AgNdBaS3 [#63] was studied in r2SCAN+rVV10, where its NN Ag–S separation equals 2.52 angstrom, its NN Nd–S separation equals 2.85 angstrom and its NN Ba–S separation equals 3.11 angstrom. Ba5Sb3F [#140] was studied in r2SCAN+rVV10 shifted to the HSE06 gap, where its n(E ⊥ c) at 589 nm equals 3.39 and its refractive index along the c axis at 589 nm equals 3.63. Within r2SCAN, CaPdVO5 [P-1] is found to have an effective hole mass 18° away from the [01−1] direction of 3.3 m_e, an effective hole mass 23° away from the [011] direction of 3.9 m_e and a hole effective mass at 12° from the normal to the bc plane of 14 m_e. PdNiHf [#38] was studied in r2SCAN, where its N(EF) including spin-orbit coupling equals 0.35 per eV per atom.